Computed values

SrTi4O8 [P-1, No. 2]
functional: r2SCAN+U
shear modulus: 46.8 GPa
Young's modulus: 119 GPa
Poisson ratio: 0.27
density: 3.63 g/cm³
hydrostatic bulk modulus: 77.4 GPa
universal anisotropy index: 3.4